Simulation summary

Calculations on a neutral Ta-on-Nb antisite in TaNbO5 (C2) (28-atom cell, from the pure elements) with vdW-DF (remark: doubtful: it includes the strain energy of another functional's geometry) yield a formation energy of -0.8 eV.

Calculations on v(Zr)⁰ (8-fold site) in Sb1 Zr2 (I4/mmm) (supercell of 30 atoms, under zirconium-rich conditions) with HSE06 (remark: doubtful: it includes the strain energy of another functional's geometry) yield a formation energy of 1.3 eV.

Calculations on a neutral H interstitial in Zn3STe2 (P63mc) (36-atom cell, from the pure elements) with PET-OMat-S (machine-learned potential) yield a formation energy of 1.1 eV.

With MACE-MPA-0 (machine-learned potential), we obtain for a neutral Zn vacancy in Pd2Au5Zn (Pbam) (32-atom cell, from the pure elements) a formation energy of 1.5 eV.

Calculations on v(Te)⁰ in Mg1 Te1 (Imm2) (+0.5% biaxial (110) strain, 32-atom supercell, Mg-rich conditions) with LAK (remark: doubtful: it includes the strain energy of another functional's geometry) yield a formation energy of 1.8 eV.

With r2SCAN+D3(BJ), we obtain for Pt(Ge)⁰ in Ge2 Pd1 Pt5 Si1 (Cm) (27-atom host supercell, chemical potentials taken from the elemental phases) (remark: doubtful: it includes the strain energy of another functional's geometry) a formation energy of 1.9 eV.

With PET-OMat-S (machine-learned potential), we obtain for a neutral Se-on-Bi antisite in MnBi2Se4 (I41/amd) (28-atom cell, from the pure elements) a formation energy of 2.1 eV.

With PET-OMat-S (machine-learned potential), we obtain for v(Ti)⁰ (site 1 of 2) in C5 Hf1 Ti4 (C2/m) (30-atom host supercell, chemical potentials taken from the elemental phases) a formation energy of 8.5 eV.

With SevenNet-0 (machine-learned potential), we obtain for a neutral Al vacancy in La2Au2Al (P4/mbm) (30-atom cell, from the pure elements) (remark: doubtful: it relaxed to a cell whose proportions differ from the given one's by over 8%) a formation energy of 0.9 eV.

Calculations on v(Hf)⁰ (7-fold site) in Cu1 Hf5 Sb3 (P6₃/mcm) (36-atom host supercell, chemical potentials taken from the elemental phases) with vdW-DF-cx (remark: doubtful: it includes the strain energy of another functional's geometry) yield a formation energy of 1.8 eV.

With AM05, we obtain for v(O)⁰ (3-fold site) in Cs4 O5 Sb2 (Cm) (44-atom host supercell, chemical potentials taken from the elemental phases) (remark: doubtful: it includes the strain energy of another functional's geometry) a formation energy of 2.9 eV.

With MACE-MPA-0+D3(BJ) (machine-learned potential), we obtain for v(O)⁰ (site 1 of 2) in K4 O5 Rh1 (I4) (30-atom host supercell, chemical potentials taken from the elemental phases) a formation energy of 1.0 eV.

Calculations on v(Ga)⁰ (next to 1 As and 3 Sb) in As1 Ga2 In5 Sb6 (Cm) (42-atom host supercell, chemical potentials taken from the elemental phases) with MACE-MPA-0 (machine-learned potential) yield a formation energy of 1.7 eV.

Calculations on v(Zn)⁰ (site 3 of 6) in Mg1 O7 Zn6 (R3m) (42-atom host supercell, chemical potentials taken from the elemental phases) with r2SCAN+D3(BJ) (remark: doubtful: it includes the strain energy of another functional's geometry) yield a formation energy of 6.3 eV.

Calculations on a neutral Si vacancy (site 1 of 8) in Sn3Ge3Si8 (P1) (42-atom cell, from the pure elements) with PBEsol yield a formation energy of 2.9 eV.

With PBEsol, we obtain for v(Au)⁰ (next to 2 Ag, 8 Au and 2 Zr) in Ag1 Au6 Zr1 (C2/m) (32-atom host supercell, chemical potentials taken from the elemental phases) a formation energy of 1.2 eV.

Calculations on v(Cd)⁰ (site 3 of 3) in Cd5 S3 Se2 (C2) (30-atom host supercell, chemical potentials taken from the elemental phases) with PET-OMat-S+D3(BJ) (machine-learned potential) yield a formation energy of 3.8 eV.

Calculations on v(Pd)⁰ (site 3 of 4) in Mo1 Pd6 Ti1 (Pmm2) (32-atom host supercell, chemical potentials taken from the elemental phases) with AM05 (remark: doubtful: it includes the strain energy of another functional's geometry) yield a formation energy of 2.3 eV.

With PBEsol, we obtain for a neutral P vacancy (6-fold site) in ScNi6P4 (P-6m2) (33-atom cell, from the pure elements) a formation energy of 1.7 eV.

Calculations on Au(Y)⁰ in Al3 Au1 Si2 Y3 (P31m) (54-atom host supercell, chemical potentials taken from the elemental phases) with HSE06 (remark: doubtful: it includes the strain energy of another functional's geometry) yield a formation energy of 2.3 eV.

Calculations on v(P)⁰ in Cu4 P2 Sc1 (P4₂/mnm) (28-atom host supercell, chemical potentials taken from the elemental phases) with r²SCAN yield a formation energy of 2.3 eV.

Calculations on v(Ge)⁰ in Ge1 K1 La1 S4 (P2₁) (28-atom host supercell, chemical potentials taken from the elemental phases) with PET-OMat-S (machine-learned potential) yield a formation energy of 3.3 eV.

Calculations on Va(O)⁰ (site 5 of 6) in C1 O8 Rb3 V1 (Cm) (26-atom host supercell, chemical potentials taken from the elemental phases) with LDA (remark: doubtful: it includes the strain energy of another functional's geometry) yield a formation energy of 0.5 eV.

With HSE06, we obtain for a neutral Cl vacancy (site 2 of 3) in La4InCl5 (C2/m) (30-atom cell, from the pure elements) (remark: doubtful: it includes the strain energy of another functional's geometry) a formation energy of 4.2 eV.

With PET-OMat-S (machine-learned potential), we obtain for Cd(Te)⁰ (site 2 of 3) in Cd3 Hg1 Mg2 Te6 (P-4m2) (24-atom host supercell, chemical potentials taken from the elemental phases) a formation energy of 3.2 eV.

With LDA, we obtain for Laᵢ⁰ in Ge2 La2 Sc1 (P4/mbm) (30-atom host supercell, chemical potentials taken from the elemental phases) (remark: doubtful: it includes the strain energy of another functional's geometry) a formation energy of 2.5 eV.

Calculations on v(Hg)⁰ in Cu2 Hg1 O4 (I4₁/amd) (28-atom host supercell, chemical potentials taken from the elemental phases) with PET-OMat-S (machine-learned potential) yield a formation energy of 2.6 eV.

With r2SCAN+rVV10, we obtain for Sn(Cu)⁰ in Al1 Cu1 Se4 Sn1 (Imma) (28-atom host supercell, chemical potentials taken from the elemental phases) a formation energy of 1.8 eV.

Calculations on a neutral O vacancy (site 3 of 4) in MgMnVP2O8F2 (P-1) (30-atom cell, from the pure elements) with vdW-DF-cx (remark: doubtful: it includes the strain energy of another functional's geometry) yield a formation energy of 4.2 eV.

With mBEEF, we obtain for a neutral vanadium-on-zirconium antisite defect in V4 W1 Zr1 (F-43m) (24-atom host supercell, chemical potentials taken from the elemental phases) (remark: doubtful: it includes the strain energy of another functional's geometry) a formation energy of 0.5 eV.

Calculations on Ge(Rh)⁰ (14-fold site) in Ge2 Mg2 Rh3 (R-3m) (28-atom host supercell, chemical potentials taken from the elemental phases) with PBEsol yield a formation energy of 1.6 eV.

With HSE06, we obtain for v(N)⁰ (site 5 of 8) in Al1 N2 Sc1 (Pm) (32-atom host supercell, chemical potentials taken from the elemental phases) (remark: doubtful: it includes the strain energy of another functional's geometry) a formation energy of 5.6 eV.